Computed values

According to ωB97M-V//r²SCAN+rVV10, the reaction O-H* + SiMe2(NMe2)2 → O-SiMe2(NMe2)* + HNMe2 (SiMe2(NMe2)2 = bis(dimethylamino)dimethylsilane) on amorphous SiO$_{2}$ surface bearing 4.1 OH groups per nm² (supercell area of 1.45 nm²) (remark: r2SCAN+rVV10 missed its lab check on barriers; one patch of a glass that a learned potential made; the slab has a lower form) has an activation barrier relative to the adsorbed state of 0.35 eV and a ΔE$_{TS}$ (vs. separated reactants) of -0.86 eV. At the r²SCAN+rVV10 level, the reaction ZnEt2 → ZnEt* + Et* (dissociative adsorption) on Mo(110), with half a layer of O in threefold hollows (2×1) (1.12 nm² cell) (remark: this method missed its lab check on barriers) shows an E$_{a}$ from the adsorbed state of 0.02 eV, a relative energy of the transition state (zero = separated reactants) of -1.26 eV, a reverse barrier height E$_{b}$,rev of 0.63 eV and an energetic span of the reaction path (largest rise from any state to a later one) of 0.02 eV.